Calculated properties

| crystal | symmetry | case | theory | remark | result |
|---|---|---|---|---|---|
| ordered SbCl1.5Br1.5 | Pm | - | PBE+D3(BJ) | doubtful | hole effective mass m_h* harmonically averaged over directions 2.021 m₀ |
| SiO2 | Pna21 | +1.5% biaxial strain in the (001) plane | PBE | - | longest center-to-vertex distance in the Si coordination polyhedron 1.627 Å; strain component in the direction normal to (001) -0.144 % |
| Re1 S1 Se1 | - | free-standing 2D crystal | LDA | doubtful | work function 4.27 eV |
| Ge1 O3 Zr1 | Pm-3m | - | SCAN | - | calculated VBM–CBM gap 1.67 eV |
| Nb3 S8 Ti1 | C2/m | - | PBE | - | ⟨d⟩ from the S site to its 3 NNs 2.452 Å |
| Al2 N3 Sc1 | P3m1 | uniaxial strain ε = +1.5% along [1-100] | PBEsol | - | mean ε_trans -0.466 % |
| YBiV2O8 | I-4 | - | PBEsol | - | average electron effective mass 2.17 m₀ |
| double perovskite Cs2AgInF6 | Fm-3m | +3% uniaxial strain along [001], other dimensions held | GLLB-SC | - | calculated lowest direct bandgap 5.039 eV |